First-principles data

At the rVV10 level, CoAgAl2 in P4/mmm (uniaxial [001] strain of +2%) shows an electronic DOS in a window of about ±0.2 eV centered on the Fermi energy of 0.316 states/eV per atom, a mean carrier speed at the Fermi energy of 6.555 10⁵ m/s, a spin polarisation near the Fermi level of 16.13 % and a largest local magnetic moment (spin contribution) of 0.541 μB.
At the PBEsol level, TiCuPtAl in P4mm shows an electronic DOS in a window of about ±0.2 eV centered on the Fermi energy of 0.739 states/eV per atom, a mean carrier speed at the Fermi energy of 3.431 10⁵ m/s, an orientationally averaged unscreened plasma frequency of 4.745 eV, a basal-plane Drude plasma energy ħω_p of 4.798 eV, a mean ρ_0 × λ over crystal directions of 9.591 10⁻¹⁶ Ω m² and a ρλ figure of merit for basal-plane transport of 8.667 10⁻¹⁶ Ω m².